{"formula": "CaMg3La2Pt4", "sg": "C222", "xc": "vdW-DF-C09", "remark": "doubtful: it includes the strain energy of another functional's geometry", "mixing enthalpy with respect to I4/mmm Mg2LaPt2 and I4/mmm Ca2LaPt2 [meV/atom]": 6.851}